Simulation summary

Within r2SCAN, AlF$_{3}$ in No. 221 is found to have a shear modulus μ of 84 GPa and a tensile modulus of 210 GPa.

Within r2SCAN, Ta$_{5}$Ga$_{3}$ in No. 140 is found to have a cell volume per atom of 16.6 Å³/atom.

Within r2SCAN, Ru$_{2}$Si in No. 62 is found to have an rms electron velocity at the Fermi level of 3.01 10⁵ m/s, an ω$_{p}$ (E ∥ a) of 2.94 eV, an ω$_{p}$,b of 4.45 eV and a plasma frequency along the c axis of 3.29 eV.

Ba$_{6}$ZrS$_{8}$ in No. 225 was studied in r2SCAN, where its shear modulus μ equals 25 GPa and its tensile modulus equals 63 GPa.